- Hf4Co2Cd5 in P2/m, interstitial O: r2SCAN meta-GGA binding energy of one added O atom 4.01 eV, volume that one added O atom takes up 11.0 Å³, change of the cell's net moment with one O atom added 0.03 μB
- LaMgGeSi in I4_1/amd, no. 141, oxygen in an interstitial position: r2SCAN meta-GGA binding energy of one added O atom 5.16 eV, volume that one added O atom takes up -1.2 Å³, change of the cell's net moment with one O atom added 0.00 μB
- HfTaC2 in R-3m, no. 166, oxygen in an interstitial position: r2SCAN meta-GGA binding energy of one added O atom -0.99 eV, volume that one added O atom takes up 10.4 Å³, change of the cell's net moment with one O atom added 0.00 μB
- WC-type VN, oxygen in an interstitial position: r2SCAN meta-GGA binding energy of one added O atom -2.11 eV, volume that one added O atom takes up 10.5 Å³, change of the cell's net moment with one O atom added 0.00 μB
- Hf2Ga3 in Fdd2, no. 43, oxygen in an interstitial position: r2SCAN meta-GGA binding energy of one added O atom 2.84 eV, volume that one added O atom takes up 10.5 Å³, change of the cell's net moment with one O atom added 0.00 μB
- Pt7Au in Fm-3m, no. 225, oxygen in an interstitial position: r2SCAN meta-GGA binding energy of one added O atom -1.07 eV, volume that one added O atom takes up 13.2 Å³, change of the cell's net moment with one O atom added 0.00 μB
- Zr5Ge2Sb2 in Cmce, no. 64, oxygen in an interstitial position: r2SCAN meta-GGA binding energy of one added O atom 2.72 eV, volume that one added O atom takes up 2.1 Å³, change of the cell's net moment with one O atom added 0.00 μB
- V3B2 in P4/mbm, no. 127, oxygen in an interstitial position: DFT (PBEsol) binding energy of one added O atom 1.80 eV, volume that one added O atom takes up 6.6 Å³, change of the cell's net moment with one O atom added 0.00 μB
- Zr5N6 in C2/m, no. 12, oxygen in an interstitial position: DFT-LDA binding energy of one added O atom 1.03 eV, volume that one added O atom takes up 11.2 Å³, change of the cell's net moment with one O atom added 0.00 μB
- Zr5AlSb3 in P6_3/mcm, no. 193, oxygen in an interstitial position: r2SCAN meta-GGA binding energy of one added O atom 2.64 eV, volume that one added O atom takes up 8.5 Å³, change of the cell's net moment with one O atom added 0.00 μB
- La2Co in C2/m, no. 12, oxygen in an interstitial position: r²SCAN+rVV10 (remark: with a doubt in its output) binding energy of one added O atom 5.73 eV
- Nb3Al2C in P4_132, no. 213, oxygen in an interstitial position: r2SCAN meta-GGA binding energy of one added O atom 2.05 eV, volume that one added O atom takes up 8.5 Å³, change of the cell's net moment with one O atom added 0.00 μB
- W5N6 in P6_3/mcm, no. 193, oxygen in an interstitial position: r2SCAN meta-GGA binding energy of one added O atom -1.48 eV, volume that one added O atom takes up 9.4 Å³, change of the cell's net moment with one O atom added 0.00 μB
- CoSb2-type IrN2, oxygen in an interstitial position: r2SCAN meta-GGA binding energy of one added O atom -3.63 eV, volume that one added O atom takes up 11.2 Å³, change of the cell's net moment with one O atom added 0.00 μB
- V2GaC in P63/mmc, interstitial O: r2SCAN meta-GGA binding energy of one added O atom 1.97 eV, volume that one added O atom takes up 6.6 Å³, change of the cell's net moment with one O atom added 0.00 μB
- ordered Sn0.5Ge0.25Si0.25 in I-42d, no. 122, oxygen in an interstitial position: r2SCAN meta-GGA (remark: with the framework broken) binding energy of one added O atom 2.38 eV
- Co in Fm-3m, interstitial O: r2SCAN meta-GGA binding energy of one added O atom 0.19 eV, volume that one added O atom takes up 10.2 Å³, change of the cell's net moment with one O atom added 0.54 μB
- Zr3Al3C in Fd-3m, interstitial O: r2SCAN meta-GGA binding energy of one added O atom 5.02 eV, volume that one added O atom takes up -0.3 Å³, change of the cell's net moment with one O atom added 0.00 μB
- Heusler Ni2VGa, oxygen in an interstitial position: r2SCAN meta-GGA binding energy of one added O atom 1.37 eV, volume that one added O atom takes up 14.4 Å³, change of the cell's net moment with one O atom added 1.94 μB
- Ba2SrB18 in P4/mmm, no. 123, oxygen in an interstitial position: r2SCAN meta-GGA binding energy of one added O atom 2.15 eV, volume that one added O atom takes up 15.2 Å³, change of the cell's net moment with one O atom added 0.00 μB
- Sc3PS2 in Immm, no. 71, oxygen in an interstitial position: r2SCAN meta-GGA binding energy of one added O atom 2.71 eV, volume that one added O atom takes up 13.3 Å³, change of the cell's net moment with one O atom added 0.00 μB
- ordered W0.5Mo0.5 in Fd-3m, no. 227, oxygen in an interstitial position: r2SCAN meta-GGA binding energy of one added O atom -0.28 eV, volume that one added O atom takes up 10.1 Å³, change of the cell's net moment with one O atom added 0.00 μB
- Co3S4 in Fd-3m, no. 227, oxygen in an interstitial position: r2SCAN meta-GGA binding energy of one added O atom 0.26 eV, volume that one added O atom takes up 9.3 Å³, change of the cell's net moment with one O atom added 0.00 μB
- hexagonal Ni3N, oxygen in an interstitial position: r2SCAN meta-GGA binding energy of one added O atom -0.16 eV, volume that one added O atom takes up 9.8 Å³, change of the cell's net moment with one O atom added 3.32 μB